Calculated properties

r²SCAN predicts that Ta6VMo5C2N6 (P4mm, No. 99) (pair arrangement: intermediate) has a shortest distance between the two V atoms of 4.309 Å.